Computed values

With r2SCAN+rVV10, we obtain for KTlHgSnTe4 [I222] a rms displacement at 298 K (Te, a) of 0.134 Å, a rms displacement at 298 K (Te, b) of 0.127 Å and a rms displacement at 298 K (Te, c) of 0.126 Å.
With r2SCAN+rVV10, we obtain for NbAs(001) grown on Ag2F(01-11) (remark: the work of separation and contact potential missed their lab checks) a work of separation of 1.22 J/m² and a contact potential of -0.27 eV.
With r2SCAN, we obtain for AgTeSeO6 [C2/c] a theoretical band gap with spin-orbit coupling of 0.00 eV.
With r2SCAN+U, we obtain for CoAlIrO6 [P-31c] a field gradient Vzz (Ir) of 9.65 ×10²¹ V/m², a field gradient's asymmetry (Ir) of 1, a quadrupole coupling size (Ir) of 190 MHz and a highest NQR line (Ir) of 110 MHz.
Calculations on antisite Sr on the La sublattice in SrLaGaO4 (strontium lanthanum gallate) [I4mm] (under the most favorable growth conditions for the defect) with r2SCAN with HSE06 band edges yield a formation energy with Fermi level in mid gap of -0.55 eV.
With r2SCAN + SOC, we obtain for CsMnI3 (cesium manganese triiodide) [P63/mmc] an orbital moments (spins along c, Mn) of 0.028 μB and an orbital moments (spins along [120], Mn) of 0.028 μB.
Calculations on Sc4AuGaO [Cmcm] with r2SCAN yield a field gradient Vzz (Au) of 49.1 ×10²¹ V/m², a field gradient's asymmetry (Au) of 0.06, a quadrupole coupling size (Au) of 649 MHz and a highest NQR line (Au) of 325 MHz.
Calculations on a Se-site vacancy in rhombohedral silver bismuth diselenide with HSE06 (remark: further charges may be stable) yield a transition level above valence band (+2/0) of 0.38 eV and a transition level below conduction band (+2/0) of 0.34 eV.
Calculations on Al at the Mg position in Cu2MgSiTe3S [Cm] with DD-RSH-CAM yield a transition level above valence band (+1/0) of 1.56 eV, a transition level below conduction band (+1/0) of 0.41 eV, a transition level above valence band (0/-1) of 1.82 eV and a transition level below conduction band (0/-1) of 0.15 eV.
Calculations on Ni at the Si position in beta-K2SO4-type dibarium silicate with r2SCAN with HSE06 band edges yield a transition level above valence band (+2/+1) of 0.36 eV.
Calculations on Ga2Al2As2O9 [Pbam] (300 K) with r2SCAN yield a four phonon percent of heat carrying phonons scattering of 14 and a tunnelling percent of conductivity of 7.
Calculations on conduction electrons in AsTe [P-3m1] with r2SCAN + SOC (remark: The undoped crystal's own electrons and holes change the coefficient by 10 μV/K or more up to 10²⁰ per cm³ at 300 K, up to 10²⁰ at 600 K and up to 10²⁰ at 900 K, and the second set's often at heavier doping and lower temperature too. Those values hang on the overlap, and on giving electrons and holes the same relaxation time. r2SCAN can close a real gap) yield a highest power factor over relaxation time (with a coefficient of at least 100 microvolt per K, 600 K) of 32 ×10¹⁰ W/(m K² s).
With r2SCAN, we obtain for ytterbium gallium garnet (Yb3Ga5O12) (600 K) a lattice thermal conductivity of 3.6 W/(m K), an isotopically pure lattice thermal conductivity of 3.6 W/(m K), a lattice thermal conductivity in 100 nm grains of 2.5 W/(m K), a lattice thermal diffusivity of 1.1 mm²/s and a heat capacity weighted anharmonic linewidth percent of frequency of 4.1.
Calculations on AgPdF4 (silver palladium fluoride) [I4/mcm] with r2SCAN yield a spin wave stiffness of 113 meV Å² and an exchange stiffness of 0.56 pJ/m.
Calculations on CoZr6Cl15 [Im-3m] (at 300 K) with r2SCAN yield a frequency below which heat is carried (50%) of 27 cm-1 and a frequency below which heat is carried (90%) of 153 cm-1.
Calculations on F-43m BP(111)B on Pmn21 AgCd2GaS4(110) with r2SCAN+rVV10 with HSE06 band edges yield a valence offset (film less substrate) of 0.67 eV and a conduction offset (film less substrate) of 0.39 eV.